formula; symmetry; system; method; remark; result
HfMoGe; Pnma; -; DFT-r2SCAN; -; electronic density of states near the Fermi level (within about 0.4 eV) 0.416 states/eV per atom
Fe₂Ir₅Ni₂ (100) surface; C2/m; 10.5 Å thick layer; DFT-HSE06; not the ground state; work function φ 4.68 eV
MgCdSSe; Cm; neutral magnesium monovacancy (next to 1 S and 3 Se), 36 atoms/cell; DFT-PBEsol; doubtful: the moment doesn't fit the electron count, so bands are partly filled on this k-mesh; "theoretical maximum bandgap in the neighbourhood of the Fermi energy 1.435 eV; theoretical HOMO-LUMO gap 0.000 eV"
PtAlO₄; Pmmm; -; DFT-PBEsol; -; volume per atom 10.0 Å^3/atom
Ba₆Mg₆In₄GaGe; P6̄2m; -; DFT-r2SCAN; doubtful: it relaxed to a cell whose proportions differ from the given one's by over 8%; enthalpy of formation -0.35 eV per atom
CsRbMg₂Bi₂; P4mm; neutral rubidium-on-cesium antisite defect, 48 atoms/cell; HISS; -; "theoretical maximum bandgap in the neighbourhood of the Fermi energy 1.133 eV; theoretical HOMO-LUMO gap 1.133 eV"
BaH₂TeO₂F₄; Pmn2₁; tellurium-site aluminum, 1-in-4 replacement; DFT-r2SCAN; -; "total spin moment m_s of the cell 1 Bohr magnetons; maximum local spin moment 0.173 Bohr magnetons"
GaPO₂S₂; P1; sulfur-site antimony (site 1 of 2), 1-in-12 replacement; r²SCAN+rVV10; -; ΔE_sub 2.41 eV
WMoSTe₃; P3m1; sulfur-site bromine (next to 3 Mo), 1-in-6 replacement; DFT-HSE06; doubtful: a missing or small moment may come from starting with too little spin, or none; "total spin moment m_s of the cell 0.000 Bohr magnetons; maximum local spin moment 0.000 Bohr magnetons"
PuO₂ (plutonia); Fm3̄m; oxygen-site chlorine, 1-in-16 replacement; PBEsol+U; doubtful; "electronic density of states near the Fermi level (within about 0.4 eV) 0.797 states/eV per atom; spin polarisation in the vicinity of the Fermi level 100 %"
Zr5Se2S2; C2/m; -; MACE-MPA-0 (machine-learned potential); -; enthalpy of formation -1.23 eV per atom
Sb₆S₂Se₂Te₅; P1̄; -; HISS; doubtful; electronic density of states near the Fermi level (within about 0.4 eV) 0.018 states/eV per atom